Simulation summary

We ran r2SCAN+U on TlCeNiF₆ [P3̄1c, no. 163] and found that its site moments (Ce) is 0.94 μB and its site moments (Ni) is 1.75 μB.